Simulation summary

Crystal  Space group  Method  Absorption threshold for vertical transitions at α = 1 μm⁻¹ [eV]  Calculated offset of the absorption onset above the band gap [eV]  Absorption threshold for vertical transitions at α = 10 μm⁻¹ [eV]  Direct optical absorption coefficient α at λ = 589 nm [per μm]  Theoretical maximum power conversion efficiency of a 0.5 μm thick solar cell from direct absorption [%]
CeRbF4  Pnma  r²SCAN+U shifted to the HSE06 gap  4.80  0.06  9.16  0.00  0.0